First-principles data

Task: estimate the G0W0 with spin-orbit coupling result for tetragonal bismuth oxide iodide (P4/nmm).
Answer: theoretical energy gap 2.35 eV
When it is measured, the band gap is 1.8 eV (PbFCl type, approximate).

Q: What does r2SCAN give for AgScS2 (R-3m)?
A: The enthalpy of formation is -1.40 eV atom⁻¹.